SrAuSi3 in #107, (100)-oriented surface, slab thickness = 8.9 Å | GGA-PBE | E_surf: 0.7 J/m²
LaNi2P2 in #139, (100)-oriented surface, slab thickness = 6.0 Å | DFT-LDA (remark: doubtful: it includes the strain energy of another functional's geometry) | E_surf: 1.6 J/m²
chalcopyrite silver indium selenide in #122, (110)-oriented surface, slab thickness = 8.6 Å | GGA-PBEsol | E_surf: 0.3 J/m²
InGa2P3 in #44, (010)-oriented surface, slab thickness = 11.8 Å | r²SCAN (remark: doubtful: it includes the strain energy of another functional's geometry) | E_surf: 0.9 J/m²
TiGeO4 in #65, (010)-oriented surface, slab thickness = 6.5 Å | vdW-DF2 (remark: doubtful: it includes the strain energy of another functional's geometry) | E_surf: 0.7 J/m²
Ge2SiC in P3m1, (11-20) surface, 3.6 Å film | PET-OMAD-S (machine-learned potential) | E_surf: 0.7 J/m²
InGaSbAs in #160, (11-20)-oriented surface, slab thickness = 6.5 Å | PBE+D3(BJ) (remark: doubtful: it includes the strain energy of another functional's geometry) | E_surf: 0.7 J/m²
2H delafossite silver cobalt oxide, (11-20)-oriented surface, slab thickness = 5.7 Å | PET-MAD-S 1.6 (machine-learned potential) | E_surf: 1.7 J/m²
Mg3NiC4 in Immm, (010) surface, 6.5 Å film | r²SCAN (remark: doubtful: it includes the strain energy of another functional's geometry) | E_surf: 1.3 J/m²
TaVO5 in P21/m, (010) surface, 9.3 Å film | CHGNet 0.3.0 (machine-learned potential) | E_surf: 0.4 J/m²
Ti2HfCN2 in #71, (010)-oriented surface, slab thickness = 8.8 Å | r²SCAN | E_surf: 1.5 J/m²
HfZrN2 in P-6m2, (11-20) surface, 9.4 Å film | GGA-PBE (remark: doubtful: it includes the strain energy of another functional's geometry) | E_surf: 2.5 J/m²
MgCdSSe in #160, (11-20)-oriented surface, slab thickness = 6.2 Å | MACE-MPA-0 (machine-learned potential) | E_surf: 0.4 J/m²
RhCuF8 in #44, (100)-oriented surface, slab thickness = 6.2 Å | r2SCAN+rVV10 (remark: doubtful: it includes the strain energy of another functional's geometry) | E_surf: 1.0 J/m²
TiMo2 in P21/m, (010) surface, 6.6 Å film | PET-OMat-S (machine-learned potential) | E_surf: 2.4 J/m²
ZnCl2 (zinc chloride) in #33, (100)-oriented surface, slab thickness = 9.6 Å | RPBE (remark: doubtful: it includes the strain energy of another functional's geometry) | E_surf: 0.2 J/m²